When a ferroelectric o-phase (Pca21) Hf0.5Zr0.5O2 (001) layer between two grounded Ti-terminated TiN (111) contacts (8 cation planes thick, ordered alloy, rock-salt TiN strained to fit the film, abrupt single-domain model, polarization counted from cubic fluorite, with 1/2 H added for each outermost cation at its top interface) is calculated with PBEsol with a finer k-mesh on r²SCAN+rVV10 geometries (remark: not checked against measurements), the energy difference between the polarities (polarized up minus down) is 0.08 J/m². We ran PBEsol with a finer k-mesh on r²SCAN+rVV10 geometries on a shorted capacitor of wurtzite Al0.67Sc0.33N (0001) on Ti-ended TiN(111) and under W(110) (8 cation planes thick, ordered alloy with zigzag chains of the rarer cation, rock-salt TiN and bcc W strained to fit the film, abrupt single-domain model) (remark: not checked against measurements; the bottom electrode is strained by up to 5.6%) and found that its energy difference between the polarities (polarized up minus down) is -1.03 J/m². We ran LDA on r²SCAN+rVV10 geometries on a ferroelectric o-phase (Pca21) ZrO2 (001) layer between two grounded Mo (110) contacts (8 cation planes thick, bcc Mo strained to fit the film, abrupt single-domain model, polarization counted from cubic fluorite, with 1 O added for each outermost cation at its top interface) (remark: not checked against measurements; an energy is sensitive to the k-mesh) and found that its energy difference between the polarities (polarized up minus down) is -0.34 J/m².